Q: What does r2SCAN ΔSCF give for a nearest-neighbor Al_Sc–F_O pair in bixbyite scandium sesquioxide (charge -1, on the Sc site with 6 O at 2.12 Å, atom: Sc with 5 O at 2.06 to 2.31 Å and 1 F at 2.19 Å, 2.2 Å from the defect) (remark: such values missed their lab check, which had only other elements)?
A: The Sc 2p binding energy shift with respect to the corresponding site in the pristine bulk is -1.98 eV, the Sc 2p core-level shift with respect to the site-averaged pristine bulk value is -2.01 eV, the initial-state Sc 2p binding-energy shift with respect to the corresponding site in the pristine crystal is -0.67 eV and the final-state contribution to the Sc 2p core-level shift relative to the same site in the perfect crystal is -1.31 eV.

Q: What does r2SCAN ΔSCF give for a nearest-neighbor Sc_Si–V_C pair in 4H-carborundum (No. 186) (4H polytype, charge -1, on the C site with 4 Si at 1.88 to 1.90 Å and the Si site with 4 C at 1.88 to 1.89 Å, atom: Sc with 4 C at 2.15 to 2.90 Å and 1 Si at 2.70 Å, part of the defect) (remark: such values missed their lab check, which had only other elements; the ground state's spin is unsure)?
A: The Sc 2p core-level binding energy shift relative to substitutional Sc on the Si site in charge state -1 is 0.05 eV, the initial-state term of ΔEB(Sc 2p) (reference: Sc on the Si site, defect charge -1) is 0.50 eV and the final-state relaxation contribution to the Sc 2p BE shift (reference: Sc on the Si sublattice at charge -1) is -0.45 eV.

Task: estimate the r2SCAN ΔSCF result for a nearest-neighbor N_O–Sc_Hf pair in hafnium zirconate (No. 7) (polar orthorhombic phase, Hf and Zr in alternate (001) planes, charge 0, on the O site with 2 Hf at 2.04 to 2.13 Å and 1 Zr at 2.17 Å, atom: Sc with 6 O at 2.02 to 2.26 Å and 1 N at 2.21 Å, part of the defect) (remark: such values missed their lab check, which had only other elements).
Answer: Sc 2p core-level binding energy shift relative to substitutional Sc on the Hf site in charge state -1 -0.41 eV, initial-state term of ΔEB(Sc 2p) (reference: Sc on the Hf site, defect charge -1) -0.34 eV and final-state relaxation contribution to the Sc 2p BE shift (reference: Sc on the Hf sublattice at charge -1) -0.07 eV

Task: estimate the PBEsol ΔSCF on r2SCAN geometries result for a nearest-neighbor Ga_Mg–Sc_Mg pair in periclase (magnesium monoxide) (charge 0, atom: Sc with 6 O at 2.11 to 2.27 Å, part of the defect) (remark: such values missed their lab check, which had only other elements; less sure, as charge may have moved towards the hole).
Answer: Sc 2p core-level binding energy shift relative to substitutional Sc on the Mg site in charge state +1 -1.64 eV